According to r²SCAN+rVV10, BaPb3Cl8 (space group I4/mmm) has a shortest Pb–Cl bond length of 3.02 angstrom and a shortest Ba–Cl bond length of 3.12 angstrom.

At the r²SCAN level, Ag2Zn(CO3)2 (space group C2/m) shows a shortest C–O bond length of 1.26 angstrom, a shortest Zn–O bond length of 2.06 angstrom and a shortest Ag–O bond length of 2.52 angstrom.